Calculated properties

PBE (216 sites) and PyCCE run on NV⁻ center in 3C-SiC with 1.1% ¹³C and 4.7% ²⁹Si finished: nuclear-spin quantum memories per color center = 0.684, Ramsey decay time = 0.570 µs